DFT results

* AuCuAg2F6 (P-1): r²SCAN m*_DOS (electrons) 5.2 mₑ, NC (300 K) 3e+20 per cm³, energy of the next same-spin conduction band above the lowest conduction band 0.43 eV, hole effective mass mp* 5.7 mₑ, hole density-of-states effective mass 5.8 mₑ, effective density of states in the valence band at 300 K 3.5e+20 per cm³
* Cs2SeF6 (P-3m1): HSE06 theoretical smallest direct band-gap energy Eg,dir 5.75 eV, theoretical band gap with SOC 5.44 eV
* SnGaV4C2 (P-6m2): r²SCAN plasma energy ħω_p 3.36 eV, rms Fermi velocity ⟨v_F²⟩^(1/2) 3.03 ×10⁵ m/s, ρλ 14.7 ×10⁻¹⁶ Ω m², minimum plasma frequency 1.84 eV, highest plasma frequency ωp in any direction 3.90 eV, ρ0λ along the best axis 11.0 ×10⁻¹⁶ Ω m²
* Ga2SrSe4 (Cccm): r2SCAN+rVV10 hole effective mass along b 0.51 mₑ, hole eff. mass (a direction) 1.1 mₑ, effective hole mass along the crystallographic c axis 1.1 mₑ
* Mg5AgSe6 (C2/m): r²SCAN minimum magnesium–selenium bond distance d_min 2.66 Å, minimum silver–selenium bond distance d_min 2.73 Å
* Mn2BaAsP (I4mm): r²SCAN band gap pressure coefficient -48.8 meV/GPa, theoretical hydrostatic deformation potential of the gap (dE_g/dlnV) 2.55 eV, theoretical aV (lowest direct gap) 1.88 eV, fractional change in magnetic moment per fractional change in volume 0.38, inverse volume compressibility 52.2 GPa
* ordered In0.5Ga1.5Sn (Cmcm): r²SCAN enthalpy of formation 0.10 eV atom⁻¹
* Rh2MnSe4 (Fd-3m): r²SCAN shear modulus μ 33.0 GPa, Young's modulus 87.9 GPa, ν 0.33, D_calc 6.59 g/cm3, inverse volume compressibility 87.1 GPa, universal anisotropy 0.09
* TlF5 (Cm): r2SCAN+rVV10 shortest F–F bond length 1.41 Å, minimum thallium–fluorine bond distance d_min 2.18 Å
* FeMnNbTi (F-43m): r²SCAN incompressibility 218 GPa
* Sr2PdSn2O8 (C2/m): r2SCAN shifted to the HSE06 gap long-wavelength refractive index 2.00, high-frequency dielectric constant ε∞ 4.00, index of refraction at 589 nm 2.06, long-wavelength birefringence 0.151, optical birefringence at 589 nm 0.184, Abbe value 21
* Pt5Co4 (I4/mmm): r²SCAN mean Co Bader volume 10.3 Å3, mean Pt Bader volume 16.1 Å3
* MnZnRb2Cl6 (Fm-3m): r2SCAN+U+rVV10 hull distance 15 meV/atom, D_calc 3.42 g/cm3
* La2Rh3AgSn4 (P-4m2): HSE06 theoretical band gap 0.00 eV
* N2O4 (P21/c): r2SCAN+rVV10 mean N Bader volume 6.3 Å3, mean O Bader volume 15.1 Å3
* Ag2MnCl4 (I-42m): r2SCAN+U+rVV10 theoretical band gap 2.61 eV